Relaxed structures from a DFT study of an adlayer of atomic H on Al-terminated Ni2Al3(10-11)

They can include metastable forms and reference structures, such as a clean host or a free molecule. Learned potentials proposed many of the starting structures, and made any amorphous part.

A slab (Al60H8Ni30), relaxed in rev-vdW-DF2 with the first 50 atoms held:
98
Lattice="11.7163 0 0 -5.5533 10.3166 0 0 0 22.5" pbc="T T F"
Al 5.361 1.13 6
Al 1.908 3.193 6
Al -1.546 5.256 6
Al 6.716 7.32 6
Al 3.262 9.383 6
Al 2.685 0.572 6.107
Al 8.154 1.882 6.054
Al -0.769 2.635 6.107
Al 4.7 3.946 6.054
Al 7.493 4.698 6.107
Al 1.246 6.009 6.054
Al 4.039 6.762 6.107
Al -2.208 8.072 6.054
Al 0.585 8.825 6.107
Al 6.055 10.136 6.054
Ni 9.837 0.777 7.418
Ni 6.383 2.841 7.418
Ni 2.929 4.904 7.418
Ni -0.524 6.967 7.418
Ni -3.978 9.031 7.418
Ni 7.162 0.221 7.528
Ni 3.708 2.284 7.528
Ni 0.254 4.348 7.528
Ni -3.2 6.411 7.528
Ni 5.063 8.474 7.528
Al 2.598 0.427 8.839
Al -0.856 2.49 8.839
Al 7.407 4.553 8.839
Al 3.953 6.617 8.839
Al 0.499 8.68 8.839
Al 5.391 1.179 8.892
Al 8.184 1.932 8.946
Al 1.937 3.243 8.892
Al 4.73 3.995 8.946
Al -1.517 5.306 8.892
Al 1.276 6.059 8.946
Al 6.746 7.369 8.892
Al -2.178 8.122 8.946
Al 3.292 9.433 8.892
Al 6.085 10.185 8.946
Ni 7.074 0.074 10.257
Ni 3.62 2.138 10.257
Ni 0.166 4.201 10.257
Ni -3.287 6.264 10.257
Ni 4.975 8.328 10.257
Ni 0.945 1.582 10.366
Ni 9.207 3.645 10.366
Ni 5.753 5.708 10.366
Ni 2.299 7.771 10.366
Ni -1.155 9.835 10.366
Al 8.119 1.806 11.62
Al 4.644 3.877 11.627
Al 1.213 5.937 11.619
Al -2.25 7.998 11.624
Al 6.014 10.074 11.629
Al 5.445 1.258 11.66
Al 1.976 3.311 11.741
Al -1.472 5.375 11.68
Al 6.785 7.433 11.702
Al 3.317 9.501 11.726
Al 2.648 0.503 11.785
Al -0.807 2.57 11.777
Al 7.436 4.605 11.791
Al 4 6.702 11.761
Al 0.534 8.747 11.79
Ni 9.897 0.853 13.148
Ni 2.984 5.009 13.095
Ni 9.077 3.43 13.234
Ni 5.633 5.522 13.214
Ni -0.479 6.984 13.225
Ni 2.183 7.603 13.232
Ni -3.951 9.108 13.183
Ni -1.292 9.595 13.244
Ni 0.849 1.423 13.265
Ni 6.381 2.88 13.268
Al 5.266 1.103 14.285
Al -1.63 5.238 14.33
Al 8.009 1.589 14.38
Al 1.921 3.202 14.439
Al 4.519 3.78 14.429
Al 1.155 5.754 14.394
Al 6.667 7.309 14.357
Al -2.429 7.738 14.387
Al 3.316 9.328 14.395
Al 5.885 9.874 14.405
Al 2.572 0.368 14.712
Al -0.895 2.452 14.696
Al 7.42 4.626 14.708
Al 3.953 6.627 14.696
Al 0.468 8.652 14.696
H 7.773 0.109 15.337
H 3.324 3.039 15.521
H 1.04 4.356 15.482
H 2.62 0.45 16.316
H -0.863 2.538 16.3
H 7.337 4.509 16.31
H 3.84 6.398 16.29
H 0.517 8.722 16.298

A slab (Al60H8Ni30), relaxed in rev-vdW-DF2 with the first 50 atoms held:
98
Lattice="11.7163 0 0 -5.5533 10.3166 0 0 0 22.5" pbc="T T F"
Al 5.361 1.13 6
Al 1.908 3.193 6
Al -1.546 5.256 6
Al 6.716 7.32 6
Al 3.262 9.383 6
Al 2.685 0.572 6.107
Al 8.154 1.882 6.054
Al -0.769 2.635 6.107
Al 4.7 3.946 6.054
Al 7.493 4.698 6.107
Al 1.246 6.009 6.054
Al 4.039 6.762 6.107
Al -2.208 8.072 6.054
Al 0.585 8.825 6.107
Al 6.055 10.136 6.054
Ni 9.837 0.777 7.418
Ni 6.383 2.841 7.418
Ni 2.929 4.904 7.418
Ni -0.524 6.967 7.418
Ni -3.978 9.031 7.418
Ni 7.162 0.221 7.528
Ni 3.708 2.284 7.528
Ni 0.254 4.348 7.528
Ni -3.2 6.411 7.528
Ni 5.063 8.474 7.528
Al 2.598 0.427 8.839
Al -0.856 2.49 8.839
Al 7.407 4.553 8.839
Al 3.953 6.617 8.839
Al 0.499 8.68 8.839
Al 5.391 1.179 8.892
Al 8.184 1.932 8.946
Al 1.937 3.243 8.892
Al 4.73 3.995 8.946
Al -1.517 5.306 8.892
Al 1.276 6.059 8.946
Al 6.746 7.369 8.892
Al -2.178 8.122 8.946
Al 3.292 9.433 8.892
Al 6.085 10.185 8.946
Ni 7.074 0.074 10.257
Ni 3.62 2.138 10.257
Ni 0.166 4.201 10.257
Ni -3.287 6.264 10.257
Ni 4.975 8.328 10.257
Ni 0.945 1.582 10.366
Ni 9.207 3.645 10.366
Ni 5.753 5.708 10.366
Ni 2.299 7.771 10.366
Ni -1.155 9.835 10.366
Al 4.67 3.895 11.647
Al 1.177 5.946 11.64
Al -2.259 8.007 11.621
Al 6.01 10.068 11.616
Al 5.405 1.275 11.687
Al 8.092 1.77 11.684
Al -0.805 2.532 11.741
Al 1.991 3.32 11.707
Al 7.432 4.587 11.738
Al 3.354 9.487 11.691
Al 2.654 0.514 11.761
Al -1.52 5.352 11.75
Al 3.997 6.696 11.781
Al 6.799 7.414 11.755
Al 0.533 8.745 11.807
Ni 9.131 3.416 13.108
Ni -3.96 9.156 13.103
Ni 9.863 0.873 13.199
Ni 0.867 1.405 13.187
Ni 3.005 5.008 13.18
Ni 2.162 7.566 13.23
Ni -1.274 9.649 13.233
Ni 6.447 2.888 13.251
Ni 5.679 5.568 13.306
Ni -0.549 7.009 13.254
Al 5.67 0.914 14.284
Al 1.907 3.194 14.348
Al 3.041 9.504 14.302
Al 4.582 3.685 14.384
Al -1.538 5.14 14.43
Al 1.087 5.705 14.417
Al -2.434 7.865 14.379
Al 5.838 9.886 14.376
Al 7.539 4.622 14.493
Al 6.634 7.421 14.477
Al 2.595 0.419 14.656
Al 8.149 1.831 14.746
Al -0.764 2.521 14.652
Al 3.933 6.722 14.718
Al 0.472 8.598 14.779
H 3.415 2.631 15.231
H -3.654 7.299 15.539
H 8.751 5.181 15.605
H 2.599 0.406 16.262
H 8.208 2.215 16.31
H -0.747 2.427 16.257
H 3.816 6.612 16.318
H 0.399 8.477 16.38

A slab (Al60H10Ni30), relaxed in rev-vdW-DF2 with the first 50 atoms held:
100
Lattice="11.7163 0 0 -5.5533 10.3166 0 0 0 22.5" pbc="T T F"
Al 5.361 1.13 6
Al 1.908 3.193 6
Al -1.546 5.256 6
Al 6.716 7.32 6
Al 3.262 9.383 6
Al 2.685 0.572 6.107
Al 8.154 1.882 6.054
Al -0.769 2.635 6.107
Al 4.7 3.946 6.054
Al 7.493 4.698 6.107
Al 1.246 6.009 6.054
Al 4.039 6.762 6.107
Al -2.208 8.072 6.054
Al 0.585 8.825 6.107
Al 6.055 10.136 6.054
Ni 9.837 0.777 7.418
Ni 6.383 2.841 7.418
Ni 2.929 4.904 7.418
Ni -0.524 6.967 7.418
Ni -3.978 9.031 7.418
Ni 7.162 0.221 7.528
Ni 3.708 2.284 7.528
Ni 0.254 4.348 7.528
Ni -3.2 6.411 7.528
Ni 5.063 8.474 7.528
Al 2.598 0.427 8.839
Al -0.856 2.49 8.839
Al 7.407 4.553 8.839
Al 3.953 6.617 8.839
Al 0.499 8.68 8.839
Al 5.391 1.179 8.892
Al 8.184 1.932 8.946
Al 1.937 3.243 8.892
Al 4.73 3.995 8.946
Al -1.517 5.306 8.892
Al 1.276 6.059 8.946
Al 6.746 7.369 8.892
Al -2.178 8.122 8.946
Al 3.292 9.433 8.892
Al 6.085 10.185 8.946
Ni 7.074 0.074 10.257
Ni 3.62 2.138 10.257
Ni 0.166 4.201 10.257
Ni -3.287 6.264 10.257
Ni 4.975 8.328 10.257
Ni 0.945 1.582 10.366
Ni 9.207 3.645 10.366
Ni 5.753 5.708 10.366
Ni 2.299 7.771 10.366
Ni -1.155 9.835 10.366
Al 8.113 1.82 11.622
Al 5.978 10.029 11.634
Al 2.595 0.434 11.722
Al 5.429 1.24 11.699
Al -0.858 2.551 11.698
Al 4.613 3.824 11.668
Al 7.467 4.611 11.721
Al -1.459 5.401 11.701
Al 1.233 5.899 11.713
Al 3.949 6.631 11.726
Al -2.25 7.972 11.73
Al 0.536 8.733 11.72
Al 1.946 3.26 11.794
Al 6.762 7.397 11.791
Al 3.317 9.48 11.764
Ni 5.641 5.489 13.008
Ni 0.789 1.385 13.062
Ni 6.469 2.91 13.07
Ni -0.375 7.09 13.132
Ni 9.849 0.904 13.16
Ni -1.269 9.757 13.155
Ni 9.107 3.582 13.298
Ni 2.248 7.631 13.272
Ni 2.94 4.864 13.398
Ni -3.939 8.965 13.457
Al 5.429 1.153 14.37
Al 8.026 1.718 14.424
Al -1.483 5.375 14.351
Al 5.892 9.989 14.439
Al 2.571 0.542 14.479
Al -0.802 2.585 14.48
Al 1.797 3.117 14.535
Al 4.065 6.638 14.459
Al 6.677 7.15 14.497
Al 3.197 9.458 14.483
Al 4.755 3.812 14.614
Al 7.27 4.546 14.634
Al 0.499 8.807 14.644
Al 1.185 5.955 14.728
Al -2.032 8.011 14.724
H 4.624 2.243 15.47
H -2.228 6.465 15.547
H 4.652 9.332 15.541
H 2.474 1.833 15.64
H 7.407 6.007 15.586
H 5.223 7.165 15.621
H 0.337 3.085 15.683
H 5.941 4.205 15.865
H -0.73 8.437 15.925
H 1.15 6.092 16.34

A slab (Al60H10Ni30), relaxed in rev-vdW-DF2 with the first 50 atoms held:
100
Lattice="11.7163 0 0 -5.5533 10.3166 0 0 0 22.5" pbc="T T F"
Al 5.361 1.13 6
Al 1.908 3.193 6
Al -1.546 5.256 6
Al 6.716 7.32 6
Al 3.262 9.383 6
Al 2.685 0.572 6.107
Al 8.154 1.882 6.054
Al -0.769 2.635 6.107
Al 4.7 3.946 6.054
Al 7.493 4.698 6.107
Al 1.246 6.009 6.054
Al 4.039 6.762 6.107
Al -2.208 8.072 6.054
Al 0.585 8.825 6.107
Al 6.055 10.136 6.054
Ni 9.837 0.777 7.418
Ni 6.383 2.841 7.418
Ni 2.929 4.904 7.418
Ni -0.524 6.967 7.418
Ni -3.978 9.031 7.418
Ni 7.162 0.221 7.528
Ni 3.708 2.284 7.528
Ni 0.254 4.348 7.528
Ni -3.2 6.411 7.528
Ni 5.063 8.474 7.528
Al 2.598 0.427 8.839
Al -0.856 2.49 8.839
Al 7.407 4.553 8.839
Al 3.953 6.617 8.839
Al 0.499 8.68 8.839
Al 5.391 1.179 8.892
Al 8.184 1.932 8.946
Al 1.937 3.243 8.892
Al 4.73 3.995 8.946
Al -1.517 5.306 8.892
Al 1.276 6.059 8.946
Al 6.746 7.369 8.892
Al -2.178 8.122 8.946
Al 3.292 9.433 8.892
Al 6.085 10.185 8.946
Ni 7.074 0.074 10.257
Ni 3.62 2.138 10.257
Ni 0.166 4.201 10.257
Ni -3.287 6.264 10.257
Ni 4.975 8.328 10.257
Ni 0.945 1.582 10.366
Ni 9.207 3.645 10.366
Ni 5.753 5.708 10.366
Ni 2.299 7.771 10.366
Ni -1.155 9.835 10.366
Al 8.129 1.836 11.641
Al 4.62 3.835 11.649
Al 1.199 5.946 11.646
Al 2.607 0.432 11.739
Al 5.455 1.235 11.665
Al 1.941 3.297 11.743
Al 3.945 6.646 11.715
Al -2.29 7.974 11.686
Al 0.542 8.744 11.706
Al 3.322 9.502 11.745
Al 5.991 10.021 11.692
Al -0.823 2.571 11.774
Al 7.476 4.605 11.759
Al -1.47 5.369 11.776
Al 6.75 7.395 11.796
Ni 5.616 5.483 13.02
Ni 9.858 0.915 13.125
Ni 0.872 1.358 13.088
Ni 6.437 2.908 13.113
Ni -0.443 7.11 13.062
Ni -1.262 9.706 13.09
Ni 2.916 4.948 13.312
Ni 2.244 7.662 13.291
Ni -3.966 9.012 13.404
Ni 9.133 3.547 13.483
Al 5.274 1.191 14.296
Al 7.965 1.637 14.41
Al 1.947 3.084 14.406
Al 1.091 5.917 14.433
Al -1.526 5.395 14.513
Al 4.067 6.653 14.457
Al 6.683 7.203 14.492
Al 3.254 9.468 14.45
Al 4.637 3.78 14.596
Al 0.504 8.853 14.584
Al 2.64 0.475 14.66
Al -0.734 2.41 14.69
Al 7.192 4.551 14.683
Al -2.042 8.045 14.663
Al 5.942 10.132 14.653
H 0.583 3.234 15.538
H 4.627 9.303 15.534
H -0.081 5.341 15.595
H 7.379 6.026 15.596
H -2.211 6.572 15.617
H 5.221 7.179 15.619
H -0.452 1.093 15.896
H 5.764 4.21 15.888
H -0.635 8.476 15.883
H 2.609 0.439 16.278

A slab (Al60H10Ni30), relaxed in rev-vdW-DF2 with the first 50 atoms held:
100
Lattice="11.7163 0 0 -5.5533 10.3166 0 0 0 22.5" pbc="T T F"
Al 5.361 1.13 6
Al 1.908 3.193 6
Al -1.546 5.256 6
Al 6.716 7.32 6
Al 3.262 9.383 6
Al 2.685 0.572 6.107
Al 8.154 1.882 6.054
Al -0.769 2.635 6.107
Al 4.7 3.946 6.054
Al 7.493 4.698 6.107
Al 1.246 6.009 6.054
Al 4.039 6.762 6.107
Al -2.208 8.072 6.054
Al 0.585 8.825 6.107
Al 6.055 10.136 6.054
Ni 9.837 0.777 7.418
Ni 6.383 2.841 7.418
Ni 2.929 4.904 7.418
Ni -0.524 6.967 7.418
Ni -3.978 9.031 7.418
Ni 7.162 0.221 7.528
Ni 3.708 2.284 7.528
Ni 0.254 4.348 7.528
Ni -3.2 6.411 7.528
Ni 5.063 8.474 7.528
Al 2.598 0.427 8.839
Al -0.856 2.49 8.839
Al 7.407 4.553 8.839
Al 3.953 6.617 8.839
Al 0.499 8.68 8.839
Al 5.391 1.179 8.892
Al 8.184 1.932 8.946
Al 1.937 3.243 8.892
Al 4.73 3.995 8.946
Al -1.517 5.306 8.892
Al 1.276 6.059 8.946
Al 6.746 7.369 8.892
Al -2.178 8.122 8.946
Al 3.292 9.433 8.892
Al 6.085 10.185 8.946
Ni 7.074 0.074 10.257
Ni 3.62 2.138 10.257
Ni 0.166 4.201 10.257
Ni -3.287 6.264 10.257
Ni 4.975 8.328 10.257
Ni 0.945 1.582 10.366
Ni 9.207 3.645 10.366
Ni 5.753 5.708 10.366
Ni 2.299 7.771 10.366
Ni -1.155 9.835 10.366
Al 2.601 0.419 11.709
Al 5.409 1.23 11.734
Al 8.083 1.833 11.659
Al -0.82 2.566 11.745
Al 1.952 3.306 11.706
Al 4.608 3.839 11.668
Al 7.437 4.564 11.721
Al -1.462 5.382 11.706
Al 1.219 5.92 11.675
Al 3.951 6.638 11.692
Al -2.268 7.945 11.718
Al 0.536 8.713 11.692
Al 3.32 9.504 11.746
Al 5.983 10.024 11.716
Al 6.759 7.387 11.835
Ni 5.624 5.49 13.05
Ni -1.249 9.678 13.035
Ni 9.856 0.931 13.126
Ni 0.87 1.397 13.089
Ni -0.374 7.058 13.124
Ni 2.922 4.986 13.239
Ni 2.254 7.675 13.236
Ni 6.349 2.901 13.268
Ni 9.155 3.543 13.341
Ni -3.952 9.036 13.523
Al 1.877 3.195 14.345
Al 5.348 1.075 14.441
Al 8.005 1.694 14.443
Al -1.491 5.378 14.369
Al 4.059 6.681 14.43
Al 3.244 9.481 14.446
Al 2.734 0.593 14.467
Al 7.388 4.647 14.483
Al -0.75 2.485 14.647
Al 6.668 7.216 14.567
Al 0.508 8.82 14.583
Al 4.579 3.882 14.666
Al 1.223 6 14.693
Al -2.032 8.038 14.694
Al 5.946 10.194 14.696
H 0.499 3.444 15.454
H -2.264 6.492 15.517
H 5.206 7.235 15.613
H 4.621 9.358 15.55
H 3.976 1.054 15.652
H 7.309 5.934 15.654
H -0.469 1.198 15.899
H -0.728 8.479 15.88
H 4.755 4.072 16.263
H 1.207 6.055 16.309

A slab (Al60H10Ni30), relaxed in rev-vdW-DF2 with the first 50 atoms held:
100
Lattice="11.7163 0 0 -5.5533 10.3166 0 0 0 22.5" pbc="T T F"
Al 5.361 1.13 6
Al 1.908 3.193 6
Al -1.546 5.256 6
Al 6.716 7.32 6
Al 3.262 9.383 6
Al 2.685 0.572 6.107
Al 8.154 1.882 6.054
Al -0.769 2.635 6.107
Al 4.7 3.946 6.054
Al 7.493 4.698 6.107
Al 1.246 6.009 6.054
Al 4.039 6.762 6.107
Al -2.208 8.072 6.054
Al 0.585 8.825 6.107
Al 6.055 10.136 6.054
Ni 9.837 0.777 7.418
Ni 6.383 2.841 7.418
Ni 2.929 4.904 7.418
Ni -0.524 6.967 7.418
Ni -3.978 9.031 7.418
Ni 7.162 0.221 7.528
Ni 3.708 2.284 7.528
Ni 0.254 4.348 7.528
Ni -3.2 6.411 7.528
Ni 5.063 8.474 7.528
Al 2.598 0.427 8.839
Al -0.856 2.49 8.839
Al 7.407 4.553 8.839
Al 3.953 6.617 8.839
Al 0.499 8.68 8.839
Al 5.391 1.179 8.892
Al 8.184 1.932 8.946
Al 1.937 3.243 8.892
Al 4.73 3.995 8.946
Al -1.517 5.306 8.892
Al 1.276 6.059 8.946
Al 6.746 7.369 8.892
Al -2.178 8.122 8.946
Al 3.292 9.433 8.892
Al 6.085 10.185 8.946
Ni 7.074 0.074 10.257
Ni 3.62 2.138 10.257
Ni 0.166 4.201 10.257
Ni -3.287 6.264 10.257
Ni 4.975 8.328 10.257
Ni 0.945 1.582 10.366
Ni 9.207 3.645 10.366
Ni 5.753 5.708 10.366
Ni 2.299 7.771 10.366
Ni -1.155 9.835 10.366
Al 8.12 1.831 11.622
Al 4.623 3.835 11.648
Al 2.593 0.426 11.717
Al 5.452 1.229 11.674
Al -0.847 2.579 11.747
Al 7.485 4.622 11.749
Al -1.456 5.391 11.718
Al 1.229 5.9 11.709
Al 3.95 6.641 11.716
Al -2.261 7.965 11.74
Al 0.524 8.716 11.71
Al 3.308 9.493 11.744
Al 5.97 10.024 11.69
Al 1.962 3.264 11.777
Al 6.762 7.405 11.809
Ni 0.821 1.399 13.033
Ni 5.633 5.494 13.007
Ni 9.849 0.908 13.107
Ni 6.457 2.919 13.081
Ni -1.261 9.729 13.115
Ni -0.377 7.061 13.154
Ni 2.925 4.911 13.349
Ni 2.252 7.649 13.258
Ni 9.093 3.551 13.425
Ni -3.962 9.044 13.501
Al 5.309 1.214 14.317
Al 7.965 1.625 14.383
Al -1.546 5.401 14.391
Al 4.068 6.641 14.448
Al 3.263 9.449 14.441
Al 2.634 0.611 14.49
Al 1.841 3.125 14.484
Al 6.669 7.208 14.507
Al -0.806 2.45 14.635
Al 4.69 3.8 14.575
Al 0.532 8.879 14.586
Al 7.219 4.574 14.66
Al 1.207 6.008 14.725
Al -2.017 8.074 14.738
Al 5.934 10.178 14.665
H 0.396 3.426 15.465
H 4.623 9.334 15.546
H 7.377 6.047 15.592
H -2.249 6.549 15.577
H 5.21 7.197 15.609
H 2.371 1.843 15.701
H -0.464 1.16 15.881
H 5.848 4.209 15.864
H -0.661 8.508 15.902
H 1.146 5.997 16.339

A slab (Al60H13Ni30), relaxed in rev-vdW-DF2 with the first 50 atoms held:
103
Lattice="11.7163 0 0 -5.5533 10.3166 0 0 0 22.5" pbc="T T F"
Al 5.361 1.13 6
Al 1.908 3.193 6
Al -1.546 5.256 6
Al 6.716 7.32 6
Al 3.262 9.383 6
Al 2.685 0.572 6.107
Al 8.154 1.882 6.054
Al -0.769 2.635 6.107
Al 4.7 3.946 6.054
Al 7.493 4.698 6.107
Al 1.246 6.009 6.054
Al 4.039 6.762 6.107
Al -2.208 8.072 6.054
Al 0.585 8.825 6.107
Al 6.055 10.136 6.054
Ni 9.837 0.777 7.418
Ni 6.383 2.841 7.418
Ni 2.929 4.904 7.418
Ni -0.524 6.967 7.418
Ni -3.978 9.031 7.418
Ni 7.162 0.221 7.528
Ni 3.708 2.284 7.528
Ni 0.254 4.348 7.528
Ni -3.2 6.411 7.528
Ni 5.063 8.474 7.528
Al 2.598 0.427 8.839
Al -0.856 2.49 8.839
Al 7.407 4.553 8.839
Al 3.953 6.617 8.839
Al 0.499 8.68 8.839
Al 5.391 1.179 8.892
Al 8.184 1.932 8.946
Al 1.937 3.243 8.892
Al 4.73 3.995 8.946
Al -1.517 5.306 8.892
Al 1.276 6.059 8.946
Al 6.746 7.369 8.892
Al -2.178 8.122 8.946
Al 3.292 9.433 8.892
Al 6.085 10.185 8.946
Ni 7.074 0.074 10.257
Ni 3.62 2.138 10.257
Ni 0.166 4.201 10.257
Ni -3.287 6.264 10.257
Ni 4.975 8.328 10.257
Ni 0.945 1.582 10.366
Ni 9.207 3.645 10.366
Ni 5.753 5.708 10.366
Ni 2.299 7.771 10.366
Ni -1.155 9.835 10.366
Al 2.583 0.4 11.683
Al 8.084 1.828 11.705
Al -0.836 2.542 11.724
Al 4.618 3.809 11.695
Al 7.431 4.557 11.716
Al -1.463 5.396 11.749
Al 1.193 5.921 11.698
Al 3.954 6.589 11.671
Al -2.282 7.97 11.7
Al 0.58 8.799 11.75
Al 3.332 9.518 11.713
Al 5.965 10.02 11.699
Al 5.421 1.226 11.751
Al 1.936 3.281 11.767
Al 6.748 7.377 11.828
Ni 0.846 1.365 13.042
Ni 5.619 5.475 13.05
Ni -1.261 9.7 13.046
Ni 9.828 0.94 13.139
Ni -0.398 7.175 13.093
Ni 2.307 7.645 13.062
Ni 6.42 2.879 13.287
Ni 9.206 3.582 13.306
Ni 2.902 4.948 13.332
Ni -4.001 9.015 13.465
Al 2.686 0.585 14.411
Al 5.266 1.138 14.435
Al 1.936 3.097 14.437
Al -1.428 5.406 14.419
Al 4.04 6.686 14.423
Al 3.268 9.438 14.372
Al 7.406 4.649 14.477
Al -0.715 2.422 14.649
Al 1.189 6.137 14.642
Al 6.647 7.202 14.558
Al -2.113 8.049 14.646
Al 8.143 1.875 14.709
Al 4.634 3.859 14.723
Al 5.934 10.17 14.662
Al 0.458 8.732 14.913
H 4.661 9.251 15.441
H 0.578 3.219 15.546
H -0.087 5.242 15.501
H -2.286 6.487 15.461
H 2.036 9.474 15.532
H 7.332 5.941 15.633
H 5.212 7.167 15.624
H 5.797 0.123 15.681
H -0.437 1.105 15.893
H 1.071 7.322 15.925
H -1.059 8.504 15.946
H 8.198 1.813 16.319
H 4.865 4.192 16.29

A slab (Al60H13Ni30), relaxed in rev-vdW-DF2 with the first 50 atoms held:
103
Lattice="11.7163 0 0 -5.5533 10.3166 0 0 0 22.5" pbc="T T F"
Al 5.361 1.13 6
Al 1.908 3.193 6
Al -1.546 5.256 6
Al 6.716 7.32 6
Al 3.262 9.383 6
Al 2.685 0.572 6.107
Al 8.154 1.882 6.054
Al -0.769 2.635 6.107
Al 4.7 3.946 6.054
Al 7.493 4.698 6.107
Al 1.246 6.009 6.054
Al 4.039 6.762 6.107
Al -2.208 8.072 6.054
Al 0.585 8.825 6.107
Al 6.055 10.136 6.054
Ni 9.837 0.777 7.418
Ni 6.383 2.841 7.418
Ni 2.929 4.904 7.418
Ni -0.524 6.967 7.418
Ni -3.978 9.031 7.418
Ni 7.162 0.221 7.528
Ni 3.708 2.284 7.528
Ni 0.254 4.348 7.528
Ni -3.2 6.411 7.528
Ni 5.063 8.474 7.528
Al 2.598 0.427 8.839
Al -0.856 2.49 8.839
Al 7.407 4.553 8.839
Al 3.953 6.617 8.839
Al 0.499 8.68 8.839
Al 5.391 1.179 8.892
Al 8.184 1.932 8.946
Al 1.937 3.243 8.892
Al 4.73 3.995 8.946
Al -1.517 5.306 8.892
Al 1.276 6.059 8.946
Al 6.746 7.369 8.892
Al -2.178 8.122 8.946
Al 3.292 9.433 8.892
Al 6.085 10.185 8.946
Ni 7.074 0.074 10.257
Ni 3.62 2.138 10.257
Ni 0.166 4.201 10.257
Ni -3.287 6.264 10.257
Ni 4.975 8.328 10.257
Ni 0.945 1.582 10.366
Ni 9.207 3.645 10.366
Ni 5.753 5.708 10.366
Ni 2.299 7.771 10.366
Ni -1.155 9.835 10.366
Al 2.605 0.428 11.721
Al 8.065 1.828 11.697
Al -0.83 2.546 11.722
Al 4.621 3.823 11.702
Al 7.426 4.556 11.709
Al -1.468 5.384 11.732
Al 1.202 5.907 11.689
Al 3.95 6.608 11.683
Al -2.284 7.966 11.704
Al 0.556 8.753 11.705
Al 3.338 9.51 11.706
Al 5.972 10.028 11.705
Al 5.396 1.238 11.764
Al 1.952 3.272 11.776
Al 6.756 7.394 11.834
Ni 0.855 1.373 13.033
Ni -1.237 9.686 13.026
Ni 9.806 0.947 13.112
Ni 5.63 5.512 13.053
Ni -0.412 7.115 13.056
Ni 2.273 7.656 13.096
Ni 6.423 2.893 13.289
Ni 9.185 3.558 13.281
Ni 2.906 4.947 13.354
Ni -3.966 9.068 13.527
Al 5.561 0.944 14.437
Al 1.824 3.139 14.449
Al -1.456 5.388 14.397
Al 4.036 6.73 14.419
Al 3.111 9.54 14.357
Al 2.805 0.615 14.498
Al 7.428 4.669 14.463
Al -0.759 2.399 14.625
Al 6.658 7.236 14.575
Al 5.876 10.155 14.643
Al 4.686 3.9 14.678
Al 1.171 6.08 14.654
Al -2.082 8.04 14.653
Al 0.502 8.627 14.74
Al 8.134 1.885 14.762
H 4.517 9.302 15.425
H 2.576 2.057 15.543
H 0.465 3.232 15.537
H -0.142 5.224 15.498
H -2.284 6.481 15.451
H 4.352 1.013 15.63
H 7.33 5.957 15.637
H 5.198 7.213 15.625
H -0.468 1.084 15.871
H 1.066 7.281 15.911
H -0.976 8.523 15.902
H 4.747 3.977 16.287
H 8.374 2.002 16.357

A slab (Al60H13Ni30), relaxed in rev-vdW-DF2 with the first 50 atoms held:
103
Lattice="11.7163 0 0 -5.5533 10.3166 0 0 0 22.5" pbc="T T F"
Al 5.361 1.13 6
Al 1.908 3.193 6
Al -1.546 5.256 6
Al 6.716 7.32 6
Al 3.262 9.383 6
Al 2.685 0.572 6.107
Al 8.154 1.882 6.054
Al -0.769 2.635 6.107
Al 4.7 3.946 6.054
Al 7.493 4.698 6.107
Al 1.246 6.009 6.054
Al 4.039 6.762 6.107
Al -2.208 8.072 6.054
Al 0.585 8.825 6.107
Al 6.055 10.136 6.054
Ni 9.837 0.777 7.418
Ni 6.383 2.841 7.418
Ni 2.929 4.904 7.418
Ni -0.524 6.967 7.418
Ni -3.978 9.031 7.418
Ni 7.162 0.221 7.528
Ni 3.708 2.284 7.528
Ni 0.254 4.348 7.528
Ni -3.2 6.411 7.528
Ni 5.063 8.474 7.528
Al 2.598 0.427 8.839
Al -0.856 2.49 8.839
Al 7.407 4.553 8.839
Al 3.953 6.617 8.839
Al 0.499 8.68 8.839
Al 5.391 1.179 8.892
Al 8.184 1.932 8.946
Al 1.937 3.243 8.892
Al 4.73 3.995 8.946
Al -1.517 5.306 8.892
Al 1.276 6.059 8.946
Al 6.746 7.369 8.892
Al -2.178 8.122 8.946
Al 3.292 9.433 8.892
Al 6.085 10.185 8.946
Ni 7.074 0.074 10.257
Ni 3.62 2.138 10.257
Ni 0.166 4.201 10.257
Ni -3.287 6.264 10.257
Ni 4.975 8.328 10.257
Ni 0.945 1.582 10.366
Ni 9.207 3.645 10.366
Ni 5.753 5.708 10.366
Ni 2.299 7.771 10.366
Ni -1.155 9.835 10.366
Al 2.592 0.411 11.696
Al 8.084 1.821 11.684
Al -0.815 2.569 11.733
Al 4.616 3.815 11.707
Al 7.417 4.552 11.697
Al -1.467 5.4 11.714
Al 1.199 5.906 11.689
Al 3.947 6.603 11.685
Al -2.277 7.978 11.717
Al 0.548 8.755 11.712
Al 3.341 9.502 11.712
Al 5.977 10.016 11.68
Al 5.408 1.231 11.804
Al 1.951 3.261 11.782
Al 6.757 7.382 11.823
Ni 0.831 1.362 13.03
Ni 5.625 5.503 13.048
Ni 9.857 0.935 13.073
Ni -0.417 7.121 13.059
Ni 2.265 7.646 13.09
Ni -1.231 9.725 13.112
Ni 9.187 3.582 13.18
Ni 6.425 2.886 13.308
Ni 2.891 4.919 13.366
Ni -3.99 9.004 13.485
Al 2.675 0.575 14.398
Al 7.445 4.653 14.449
Al -1.45 5.362 14.366
Al 4.018 6.717 14.418
Al 3.069 9.55 14.358
Al 1.784 3.096 14.455
Al 5.577 0.974 14.585
Al 8.19 1.862 14.634
Al 1.164 6.054 14.643
Al 6.639 7.201 14.572
Al 5.858 10.096 14.596
Al 4.683 3.906 14.689
Al -2.095 8.011 14.666
Al -0.91 2.317 14.803
Al 0.49 8.588 14.765
H 2.778 1.972 15.449
H -2.287 6.429 15.44
H 4.475 9.254 15.382
H -0.136 5.148 15.459
H 0.442 3.12 15.598
H 7.329 5.931 15.633
H 5.183 7.188 15.629
H -0.42 0.93 15.893
H 1.061 7.237 15.917
H -0.993 8.458 15.925
H 9.218 2.195 15.98
H 5.053 1.108 16.111
H 4.769 4.051 16.29
